Calculations on LaIrS in P213 with r2SCAN yield an enthalpy of formation of -1.22 eV per atom.
Calculations on ZrSe in I4₁md with r2SCAN+rVV10 yield an enthalpy of formation of -1.57 eV per atom.
With r2SCAN, we obtain for Ir₂HoP₂ in P3̄m1 an enthalpy of formation of -1.08 eV per atom.
With r2SCAN, we obtain for AlNiIO₆ in P4₂nm a volumetric mass density of 5.69 g/cm^3, a ΔE vs. competing phases of -33 meV atom⁻¹ and a cohesive energy of the solid of 4.31 eV per atom.
Calculations on CsZnPH4Br4 in P21/c with r2SCAN yield a K0 of 12 GPa.
Calculations on InBiBa₂O₆ in Fm3̄m with HSE06 yield a theoretical band gap Eg of 0.88 eV.
With r2SCAN, we obtain for SrLaTaO4F2 in P-1 a K0 of 111 GPa.
Calculations on Ti₂NaO₃(011̄2) surface in P3̄m1 with r2SCAN yield an electron work function of 1.71 eV.
With r2SCAN, we obtain for Ti4Bi3O2 in P4/mmm an enthalpy of formation of -1.26 eV per atom.
Calculations on Ru₄Sc₄Sr in P4/nmm with r2SCAN yield an enthalpy of formation of -0.36 eV per atom.
Calculations on V₅B₆ in Cmmm with r2SCAN yield an enthalpy of formation of -0.89 eV per atom.
With r2SCAN, we obtain for V2Tc in I4/mmm a K0 of 246 GPa.
Calculations on ZnNb5S12 in P2/c with optB88-vdW yield a mean atomic volume of 19.9 A^3/atom.
With HSE06, we obtain for ilmenite-type zinc metagermanate a mean atomic volume of 9.9 A^3/atom.
With r2SCAN+U, we obtain for Co₂Ca₃Ge₃O₁₂ in Ia3̄d a largest atom-resolved magnetic moment of 3.07 μ_B, a μ0M of 0.00 T and a lowest energy among non-FM spin configurations, referenced to FM of -11 meV per magnetic atom.
Calculations on Al₄Ag₃Ta₄C₂ in R3m with r2SCAN yield a total magnetic moment per atom of 0.00 μ_B/atom.
Calculations on Pt₃Ni₂Mn(0001) surface in P3̄m1 with r2SCAN yield an O adsorption energy (r2SCAN) of 1.93 eV.
With GW (G0W0 from HSE06), we obtain for inverse perovskite SnSr₃O (start: HSE06) a theoretical band gap Eg of 0.37 eV.
Calculations on strontium selenite in Pnma with G0W0 from r2SCAN yield a theoretical Eg (G0W0) of 6.62 eV.
Calculations on GaMg₃₁AsSe₃₁ in R3m with HSEsol yield a total magnetic moment per atom of 0.00 μ_B/atom.
Calculations on Bi₂YO₆(103) surface in I4/mmm with r2SCAN+rVV10 yield a surface energy per unit area of 0.79 J/m2.
With r2SCAN, we obtain for Ca5Zn7Mo6O30 in P1 a volumetric mass density of 4.62 g/cm^3, a ΔE vs. competing phases of 76 meV atom⁻¹ and a cohesive energy of the solid of 5.21 eV per atom.
With an optimally tuned hybrid (PBE-based, with a spin-orbit correction), we obtain for SbB₄As₃O₁₆ in R3 a theoretical difference between the minimum direct gap and the fundamental gap with the optimally tuned hybrid functional of 0.00 eV.
Calculations on In₃CdGeN₅(103̄) surface in P2₁ with r2SCAN yield a surface energy per unit area of 1.43 J/m2.